DFT results

- Ge3As4 (space group P-43m, cubic): PBE+D3(BJ) bulk modulus 54 GPa
- Sc2InN3 (space group Immm, orthorhombic): PET-OMat-S (machine-learned potential) bulk modulus 179 GPa